Calculated properties

With DFT (r2SCAN), we obtain for CaBiO(CO3)F (C2/m) a ΔH_f of -2.25 eV/atom. Calculations on Be26GeS27 (No. 216) with DFT (r2SCAN) yield a ΔH_f of -1.14 eV/atom.